DFT results

r2SCAN+rVV10 gives the reaction Mo(NMe2)3* + H2 → MoH(NMe2)2* + HNMe2 on OH-terminated a-SiO₂ (4.1 groups/nm²) following O–H* + Mo[N(CH3)2]4(g) → O–Mo[N(CH3)2]3* + HN(CH3)2(g) (A = 1.45 nm² per cell) (remark: a structure isn't fully relaxed; one patch of a glass that a learned potential made; the slab has a lower form) a net Bader charge of the reacting Mo atom at the TS of 1.92 e and a net Bader charge of the reacting N atom at the TS of -1.15 e.

r2SCAN+rVV10 predicts that the reaction MoCl5 → MoCl4* + Cl* at a full inhibitor layer of tris(dimethylamino)(methyl)silane (bound by SiMe(NMe2)3 → SiC5H15N2* + C2H6N*; 1.3 per nm²), less one molecule per cell, on W(110) (clean surface) (A = 1.48 nm² per cell) has a net Bader charge of the reacting Mo atom at the TS of 0.99 e and a net Bader charge of the reacting Cl atom at the TS of -0.63 e.

r2SCAN+rVV10 predicts that the reaction [C4H7O]* + HfCl4 → Cl* + [C4H7O]HfCl3* at a full inhibitor layer of butanal (bound by butanal → C4H7O* + ½ H2; 5.9 per nm²) on bare Mo(110) (1.54 nm² cell) (remark: an unconfirmed saddle) has a net Bader charge of the reacting Mo atom at the TS of 0.20 e, a net Bader charge of the reacting O atom at the TS of -1.18 e, a net Bader charge of the reacting Hf atom at the TS of 2.43 e and a net Bader charge of the reacting Cl atom at the TS of -0.65 e.

r2SCAN+rVV10 gives the reaction MoCl5 → MoCl4* + Cl* at a full inhibitor layer of benzenethiol (bound by PhSH → C6H5S* + ½ H2; 2.8 per nm²), less one molecule per cell, on TiN(100) (clean surface) (A = 1.78 nm² per cell) (remark: an unconfirmed saddle; the inhibitors move aside, over an unknown barrier) a net Bader charge of the reacting Mo atom at the TS of 1.38 e and a net Bader charge of the reacting Cl atom at the TS of -0.66 e.

r2SCAN+rVV10 gives the reaction MoCl5 → MoCl4* + Cl* at a full inhibitor layer of 3-hexyne (bound by hexyne → C6H9* + ½ H2; 3.0 per nm²) on bare Pt(111) (1.67 nm² cell) (remark: a surface atom is drawn up, over an unknown barrier; an unconfirmed saddle) a net Bader charge of the reacting Mo atom at the TS of 1.82 e and a net Bader charge of the reacting Cl atom at the TS of -0.45 e.

r2SCAN+rVV10 predicts that the reaction MoOF5* + H2 → MoHOF4* + HF on amorphous Al2O3 with 7.2 OH per nm², carrying the product of MoF6 → MoF5* + F* (with one of the surface's O pulled off it and onto the Mo in the product's settled form, so that the unit has no bond to the surface) (1.11 nm² cell) (remark: one patch of a glass that a learned potential made; the precursor's own reaction is doubtful; the slab has a lower form) has a net Bader charge of the reacting Mo atom at the TS of 2.90 e and a net Bader charge of the reacting F atom at the TS of -0.67 e.

r2SCAN+rVV10 gives the reaction MoO2Cl2 → MoOCl2* + O* at a full inhibitor layer of butylphosphonic acid (bound by BuPO3H2 → PC4H10O3* + ½ H2; 5.7 per nm²) on bare Ru(0001) (1.57 nm² cell) (remark: an inhibitor lifts off the surface, over an unknown barrier; includes a rearrangement of the surface; other bonds change too; the inhibitors move aside, over an unknown barrier; the reference layer relaxed to a lower form) a net Bader charge of the reacting Mo atom at the TS of 2.08 e and a net Bader charge of the reacting O atom at the TS of -0.96 e.

r2SCAN+rVV10 gives the reaction O-H* + MoOF4 → O-MoOF3* + HF on amorphous HfO₂ film surface with an areal OH density of 6.7/nm² (A = 1.19 nm² per cell) (remark: one patch of a glass that a learned potential made; the saddle covers only part of the step) a net Bader charge of the reacting Mo atom at the TS of 3.07 e and a net Bader charge of the reacting F atom at the TS of -0.67 e.

r2SCAN+rVV10 predicts that the ligand transfer O* + SF4 → O-SF3* + F*, which hands F to a top Mo atom (originally bonded to 6 O) on clean α-MoO₃(010) surface (surface area of 1.29 nm² per cell) (remark: the slab may be too thin) has a Bader charge of the reacting Mo at the TS of 2.84 e, a Bader charge of the reacting O at the TS of -0.83 e, a Bader charge of the reacting S at the TS of 2.69 e and a Bader charge of the reacting F at the TS of -0.67 e.

r2SCAN+rVV10 gives the reaction O-H* + MoF6 → O-MoF5* + HF on OH-terminated 4H-SiC(0001) (one OH per surface Si atom) (A = 0.98 nm² per cell) (remark: on the hexagonally stacked one of this polytype's two terraces) a net Bader charge of the reacting Mo atom at the TS of 3.16 e and a net Bader charge of the reacting F atom at the TS of -0.76 e.

r2SCAN+rVV10 predicts that the reaction O-H* + MoOCl4 → O-MoCl4(OH)* on amorphous Si₂N₂O surface model with NH₂, OH and NH groups at respective areal densities of 1.7, 3.4 and 3.4 nm⁻² (A = 1.18 nm² per cell) (remark: one patch of a glass that a learned potential made; the slab has a lower form) has a net Bader charge of the reacting Mo atom at the TS of 2.57 e.

r2SCAN+rVV10 gives the reaction MoF6 → MoF5* + F* (dissociative adsorption) on bare Co(0001) (0.84 nm² cell) (remark: the saddle covers only a later part of the step) a net Bader charge of the reacting Mo atom at the saddle point of 2.21 e and a net Bader charge of the reacting F atom at the saddle point of -0.70 e.